Calculated properties

Task: estimate the DFT-r2SCAN result for Ta2NbZrGe2 [P4mm].
Answer: E_form -0.5 eV/atom

Task: estimate the PET-OMat-S (machine-learned potential) result for Cu2Gd2S5 [P42/m].
Answer: E_form -1.1 eV/atom

Q: What does DFT-HSE06 give for Ta5WNb6 [Immm]?
A: The E_form is 0.0 eV/atom.

Task: estimate the rev-vdW-DF2 result for NbTlBa2O6 [C2/m] (remark: doubtful: it includes the strain energy of another functional's geometry).
Answer: E_form -2.5 eV/atom

Q: What does DFT-PBEsol give for Cd3Hg2Te5 [Imm2]?
A: The E_form is -0.3 eV/atom.

Task: estimate the PET-OMAD-S (machine-learned potential) result for BeSnPBi [Cc].
Answer: E_form 0.0 eV/atom

Task: estimate the mBEEF result for C2N4O4Te3 [C2/c] (remark: doubtful: it includes the strain energy of another functional's geometry).
Answer: E_form 0.4 eV/atom

Task: estimate the optB88-vdW result for Al2InSc2N5 [P-1] (remark: doubtful: it includes the strain energy of another functional's geometry).
Answer: E_form -1.5 eV/atom

Task: estimate the r2SCAN+rVV10 result for LaCuO3 [Pm-3m].
Answer: E_form -2.4 eV/atom

Task: estimate the PET-OMat-S (machine-learned potential) result for Al3CuCo4 [P4mm].
Answer: E_form -0.2 eV/atom

Q: What does DFT-PBEsol give for ordered Cd0.125Zn0.875Te [R3m]?
A: The E_form is -0.4 eV/atom.

Task: estimate the RPA@r2SCAN result for NbCu2Al [P4/mmm].
Answer: E_form -0.1 eV/atom

Q: What does optB88-vdW give for Ag3Ni4W [I4/mmm] (remark: doubtful: it includes the strain energy of another functional's geometry)?
A: The E_form is 0.2 eV/atom.

Q: What does SevenNet-l3i5 (machine-learned potential) give for Pb4SeSTe2 [I-4]?
A: The E_form is -0.3 eV/atom.

Q: What does DFT-r2SCAN give for Mg4RbAs3 [P4/mmm]?
A: The E_form is -0.8 eV/atom.

Task: estimate the DFT-r2SCAN result for MoMn2 [C2/m] (remark: doubtful).
Answer: E_form 0.2 eV/atom